{"formula": "Ag2VAsO6", "sg": "P-1", "xc": "hybrid DFT (HSE06)", "calculated widest band gap in the vicinity of the Fermi level [eV]": 2.906, "calculated HOMO-LUMO energy gap ΔEHL [eV]": 2.906}
{"formula": "cubic Pd3Sb2S2", "sg": "I213", "case": "neutral Pd_Sb, 28-atom cell", "xc": "hybrid DFT (HSE06)", "remark": "doubtful: the cells may differ in a second way, such as a distortion that only some of them made, so their differences needn't come from the stated change", "density of states within about 0.4 eV of the Fermi energy [states/eV per atom]": 0.247}
{"formula": "tetragonal Nb5Te4(1 0 1)", "sg": "I4/m", "case": "13.7 Å film", "xc": "DFT (PBEsol)", "work function φ [eV]": 3.92}
{"formula": "Ti2PtAl3", "sg": "Imma", "case": "neutral Ti vacancy (next to 10 Al and 2 Ti), 24-atom cell", "xc": "DFT (PBEsol)", "density of states within about 0.4 eV of the Fermi energy [states/eV per atom]": 0.650}
{"formula": "tetragonal VYO4", "sg": "I41/amd", "xc": "DD-RSH-CAM", "calculated widest band gap in the vicinity of the Fermi level [eV]": 6.296, "calculated HOMO-LUMO energy gap ΔEHL [eV]": 6.296, "measured": "band gap = 3.7 eV (host lattice of activated phosphor)"}
{"formula": "trigonal Zn3Cd2MgO6", "sg": "P31m", "xc": "DFT (PBEsol)", "CBM effective mass [mₑ]": 0.13}
{"formula": "tetragonal ZrMg2O4", "sg": "I41/amd", "case": "Na_Mg, 1 in 8", "xc": "DD-r²SCANH", "calculated widest band gap in the vicinity of the Fermi level [eV]": 5.649, "calculated HOMO-LUMO energy gap ΔEHL [eV]": 0.000, "net magnetic moment of the simulation cell (spin only) [Bohr magnetons]": 1, "maximum site-projected spin moment [Bohr magnetons]": 0.265}
{"formula": "NbV2Ga2", "sg": "C2/m", "case": "(001) surface, 9.7 Å film", "xc": "vdW-DF-C09", "work function φ [eV]": 2.99}
{"formula": "orthorhombic Cu2Co5", "sg": "Immm", "xc": "SevenNet-0 (machine-learned potential)", "K0 [GPa]": 175}
{"formula": "tetragonal MnCaSb2", "sg": "P4/nmm", "xc": "DFT (PBEsol)", "remark": "not the ground state", "unit cell dimension a [Å]": 4.291, "unit cell dimension c [Å]": 10.23, "ρ_calc [g cm⁻³]": 5.972, "mean nearest-neighbor separation [Å]": 2.884, "shortest interatomic distance [Å]": 2.633, "measured": "MnCaSb2 (SrZnSb2 type, Pnma): density = 5.43 g/cm³ (single crystal, X-ray density, X-ray diffraction)"}
{"formula": "triclinic Li4H16As3PC4O12", "sg": "P1", "xc": "HSE06+D3", "calculated bandgap [eV]": 6.56}
{"formula": "cubic RhZrMg2", "sg": "F-43m", "case": "neutral V_Mg (next to 4 Mg and 4 Zr), 32-atom cell, from the pure elements", "xc": "PET-OMAD-S (machine-learned potential)", "defect formation energy [eV]": -0.29}
{"formula": "cubic PtRhFeMg", "sg": "F-43m", "case": "Ag_Rh, 1 in 8", "xc": "DFT (r2SCAN)", "remark": "doubtful", "net magnetic moment of the simulation cell (spin only) [Bohr magnetons]": 34.32}
{"formula": "tetragonal Sn4S5(0 0 1)", "sg": "I4/m", "case": "8.3 Å film", "xc": "DFT (r2SCAN)", "work function φ [eV]": 4.68}
{"formula": "α-PbO2", "sg": "Pbcn", "case": "Fe_Pb, 25% Fe", "xc": "MS1", "net magnetic moment of the simulation cell (spin only) [Bohr magnetons]": 2.02, "maximum site-projected spin moment [Bohr magnetons]": 1.635}
{"formula": "TiMn3Ir2Al2", "sg": "P-4m2", "xc": "PBEsol+DMFT", "maximum long-time d-shell magnetic moment in the paramagnetic phase [Bohr magnetons]": 2.713, "maximum short-time (τ = 0) d-shell moment [Bohr magnetons]": 3.065}
{"formula": "rhombohedral InBi2ScO6", "sg": "R3", "case": "Sn_Bi (site 2 of 2), 1 in 8", "xc": "hybrid DFT (HSE06)", "calculated widest band gap in the vicinity of the Fermi level [eV]": 1.392, "calculated HOMO-LUMO energy gap ΔEHL [eV]": 1.369, "net magnetic moment of the simulation cell (spin only) [Bohr magnetons]": 1, "maximum site-projected spin moment [Bohr magnetons]": 0.210}
{"formula": "monoclinic AgPt5Mg6(0 0 1)", "sg": "P2/m", "case": "13.7 Å film", "xc": "DFT (r2SCAN)", "surface energy γ [J m⁻²]": 1.28}
{"formula": "Cd4Zn4Se7Te", "sg": "Pm", "case": "Al substituting for Zn (site 4 of 4), 1 in 8", "xc": "DFT (PBEsol)", "calculated widest band gap in the vicinity of the Fermi level [eV]": 0.414, "calculated HOMO-LUMO energy gap ΔEHL [eV]": 0.000}
{"formula": "tetragonal Ti4HfC2N3", "sg": "I4mm", "xc": "optPBE-vdW", "density of states within about 0.4 eV of the Fermi energy [states/eV per atom]": 0.333}
{"formula": "monoclinic Zr2La2GeO9", "sg": "C2/m", "case": "N_O (site 3 of 7), 1 in 18", "xc": "DFT (PBEsol)", "calculated HOMO-LUMO energy gap ΔEHL [eV]": 0.601}
{"formula": "hexagonal Fe3Mn", "sg": "P63/mmc", "xc": "MEAM (force field)", "Voigt–Reuss–Hill shear modulus [GPa]": 44.56, "aggregate Young's modulus Y (VRH) [GPa]": 122.3, "elastic constant C11 [GPa]": 226.9, "elastic constant C12 [GPa]": 144.5, "elastic constant C13 [GPa]": 114.8, "elastic constant C33 [GPa]": 239.2}
{"formula": "orthorhombic VCaNaO4", "sg": "Cmcm", "case": "Zr_V, 1 in 4", "xc": "DFT (LDA)", "remark": "doubtful", "net magnetic moment of the simulation cell (spin only) [Bohr magnetons]": 0.000, "maximum site-projected spin moment [Bohr magnetons]": 0.000}
{"formula": "vacancy-ordered double perovskite SnCs2Br6(1 1 1)", "case": "6.2 Å film", "xc": "DFT (LDA)", "remark": "doubtful: it includes the strain energy of another functional's geometry", "surface energy γ [J m⁻²]": 0.13}